DFT results

compound, symmetry, system, method, remark, result
CrTa3C4, "P4/mmm, #123", "Mo atom occupying a Cr lattice site, 1-in-4 replacement", SevenNet-l3i5 (machine-learned potential), -, substitutional energy -0.76 eV
GaPd7Ca2P3, "I-4m2, #119", "neutral Pd vacancy (site 3 of 4), 26-atom supercell, referenced to the pure elements", TM, doubtful: it includes the strain energy of another functional's geometry, defect formation energy 1.66 eV
Ag2PbMnCl6, R-3, -, HSE06, -, calculated maximum gap around the Fermi energy 4.109 eV; calculated energy separation between the highest filled and lowest empty states 4.109 eV; maximum local spin moment 4.620 μ_B
AlZnAgSc, "F-43m, #216", "Ga atom occupying an Al lattice site, 1-in-8 replacement", PBEsol, -, DOS within ~0.4 eV of E_F 0.320 states/eV per atom